DFT results

We ran r2SCAN + SOC on cubic BaLaMgNbO6 (space group F-43m) and found that its r2SCAN+SOC band gap is 3.50 eV.